According to RPBE, S diffusion along the coincidence interface of Rh(111) with N-terminated wurtzite AlN(000-1) (4:3 surface unit cells, twist angle 30°, in-plane strain in AlN of -0.1% and -0.1%) (remark: the same calculation in r2SCAN missed its lab check; an idealized interface) has an energy of S in the substitutional position above its ground-state configuration there of 0.00 eV.